Crystal & Space group & System & Method & Remark & Result & expt. \\
\hline
MoSTe & P$\bar{3}$m1, #164 & N-on-S substitution, biaxially strained by -0.8% in the ordered crystal's own (0001) plane, 1 out of 8 & MACE-MPA-0+D3(BJ) (machine-learned potential) & - & ΔE$_{sub}$ 2.11 eV & - \\
(11$\bar{2}$0)-oriented ordered In$_{0.5}$Al$_{0.5}$P$_{0.5}$As$_{0.5}$ surface & R3m, #160 & film 6.2 angstroms in thickness & GGA-PBE & - & surface formation energy 0.61 J/m2 & - \\
GeSi2 & Imma & - & GGA-PBEsol & - & volume per atom 20.8 Å3/atom & - \\
NdOI & P4/nmm, #129 & - & PBE+D3(BJ) & - & net spin moment 1.00 Bohr magnetons per atom & - \\
(11$\bar{2}$0)-oriented ordered In$_{0.5}$Ga$_{0.5}$N surface & R3m, #160 & film 8.5 angstroms in thickness & GGA-PBE & - & EA 4.64 eV & - \\
wurtzite magnesium oxide & P6$_{3}$mc, #186 & neutral native O interstitial, 36-atom cell, Mg-rich growth conditions & r²SCAN & - & formation energy E$_{f}$ 7.29 eV & - \\
(010)-oriented ordered Al$_{0.75}$Ga$_{0.25}$P surface & Cm, #8 & film 5.8 angstroms in thickness & GGA-PBE & - & EA 4.52 eV & - \\
(100)-oriented h-TiAl$_{2}$ surface & - & film 5.9 angstroms in thickness & r2SCAN+D3(BJ)-ATM & - & electronic density of states near the Fermi level (within about 0.2 eV) 0.575 states/eV per atom & - \\
Mo4SSe7 & Cm & - & rev-vdW-DF2 & - & directional harmonic mean hole mass ⟨1/m$_{h}$*⟩⁻¹ 0.954 m_e & - \\
Ru$_{9}$Hg$_{3}$BC$_{2}$ & P$\bar{3}$m1, #164 & - & GGA-PBE & - & net spin moment 0.27 Bohr magnetons per atom & - \\
(010)-oriented In$_{2}$Al$_{2}$BAs$_{5}$ surface & Cm, #8 & film 6.0 angstroms in thickness & GGA-PBEsol & - & EA 4.83 eV & - \\
CaFe2PAs & I4mm & neutral P vacancy, 25-atom cell, from the pure elements & SevenNet-0 (machine-learned potential) & - & formation energy E$_{f}$ 3.40 eV & - \\
(001)-oriented rock-salt tin telluride surface & Fm$\bar{3}$m, #225 & film 9.6 angstroms in thickness & GGA-PBE & - & average nearest-neighbor distance 3.099 Å; film thickness (nucleus to nucleus) 6.295 Å; minimum atomic pair distance r$_{min}$ 3.051 Å & - \\
SnSi$_{3}$CGe$_{3}$ & Pmm2, #25 & In-on-Sn substitution, 1-in-4 replacement & GGA-PBEsol & - & ΔE$_{sub}$ -0.20 eV & - \\
WMo$_{6}$ & C2/m, #12 & - & PET-OMat-S (machine-learned potential) & without LO-TO splitting & ω$_{max}$(Γ) 246 cm⁻¹ & - \\
GaAl3As4 & Pm & Si substituting for Ga, 1 in 4 & GGA-PBE & - & lattice parameter along the a axis 6.655 Å; length of lattice vector b 4.044 Å; c-axis lattice parameter 7.006 Å; ⟨d⟩ from the doped site to its 4 NNs 2.439 Å; relative change in mean atomic volume -0.116 % & - \\
Mg$_{3}$SbAs & C2/m, #12 & - & PET-MAD-S 1.6 (machine-learned potential) & - & enthalpy of formation -0.61 eV/atom & - \\
(100)-oriented ordered InAs$_{0.6}$Sb$_{0.4}$ surface & Imm2, #44 & film 4.5 angstroms in thickness & GGA-PBE & - & ionization potential 4.97 eV & - \\
ordered BiSbS$_{1.5}$Te$_{1.5}$ & Cm, #8 & - & PBE+D3(BJ) & - & volume per atom 29.0 Å3/atom & - \\
Cd3ZnSSe3 & Cm & (010) surface, 8.3 Å film & GGA-PBEsol & - & ionization potential 5.88 eV & - \\
(11$\bar{2}$0)-oriented Cd$_{2}$AsCl surface & P3m1, #156 & film 9.0 angstroms in thickness & GGA-PBE & - & average nearest-neighbor distance 2.592 Å; film thickness (nucleus to nucleus) 7.851 Å; minimum atomic pair distance r$_{min}$ 2.544 Å & - \\
ordered In$_{0.75}$Ga$_{0.25}$As & P$\bar{4}$3m, #215 & neutral In vacancy, 32-atom host supercell, chemical potentials taken from the elemental phases & GGA-PBE & - & formation energy E$_{f}$ 3.23 eV & - \\
(0001)-oriented tellurium-I surface & - & film 11.9 angstroms in thickness & GGA-PBE & - & EA 5.27 eV & Te (P3121): electron affinity = 4.6 eV \\
Co$_{2}$ZrSi$_{2}$ & Fmmm, #69 & neutral Si vacancy, biaxial ε$_{∥}$ = -1%, (110) plane in the ordered lattice's basis, cell size 25 atoms, μ$_{i}$ at pure-element values & GGA-PBE & - & formation energy E$_{f}$ 3.37 eV & - \\